First-principles data

| Crystal | Space group | System | Theory | Remark | Isotropic ²⁹Si hyperfine coupling a [MHz] | Axial ²⁹Si hyperfine coupling b (A∥ = a + 2b) [MHz] |
|---|---|---|---|---|---|---|
| silicon | - | Al_{Si}–Se_{Si} complex, charge 0, spin 1/2, about C3v symmetry, nucleus: Si with 4 Si at 2.36 Å, 4.5 Å from the atom with the most spin, mean of 3 alike | PBEsol on HSE06 geometries | probably depends on the cell's size; the isotropic part lacks core polarization | -12.1 | 0.04 |
| 4H-silicon carbide | - | Mg_{Si}–P_{Si} complex, 4H polytype, charge 0, spin 1/2, on the quasi-cubic site of Si and the quasi-cubic site of Si, about C1 symmetry, nucleus: Si with 4 C at 1.85 to 1.89 Å, 1.85 Å from the atom with the most spin | r2SCAN on HSE06 geometries | the isotropic part lacks core polarization | 26.1 | 0.55 |
| Si2N2O | Cmc21 | Cr on Si's site, charge -2, spin 2, about C1 symmetry, nucleus: Si with 1 O at 1.65 Å and 3 N at 1.65 to 1.76 Å, 3.22 Å from the atom with the most spin | hybrid DFT (HSE06) | the isotropic part lacks core polarization | -6.20 | -0.54 |
| alpha-quartz SiO2 | P3221 | C on Si's site next to S on O's site, charge -1, spin 1/2, about C1 symmetry, nucleus: Si with 4 O at 1.60 to 1.62 Å, 2.92 Å from the atom with the most spin | r2SCAN on HSE06 geometries | a lower, rearranged state exists; the isotropic part lacks core polarization | -37.1 | -3.20 |
| hexagonal boron nitride | - | Si_{B}–Hᵢ complex, at the measured lattice, charge +1, spin 1/2, about Cs symmetry, nucleus: Si with 3 N at 1.69 to 1.80 Å, part of the defect and with the most spin | DD-PBE0 on HSE06 geometries | this charge is never the stable one; the isotropic part lacks core polarization | -995 | -63.6 |
| β-Si3N4 | P63/m | C on N's site next to Si on N's site, charge +1, spin 1/2, on the N site with 3 Si at a mean 1.73 Å and the N site with 3 Si at a mean 1.73 Å, about C1 symmetry, nucleus: Si with 3 N at 1.70 to 1.72 Å and 1 Si at 2.21 Å, 2.21 Å from the atom with the most spin | PBEsol on HSE06 geometries | this charge is never the stable one; the isotropic part lacks core polarization | -24.5 | -4.50 |
| zircon (ZrSiO₄) | - | N_{O}–V_{O} complex, charge +2, spin 1/2, about Cs symmetry, nucleus: Si with 3 O at 1.63 Å and 1 N at 1.77 Å, 1.77 Å from the atom with the most spin | PBEsol on HSE06 geometries | the isotropic part lacks core polarization | 28.1 | 0.94 |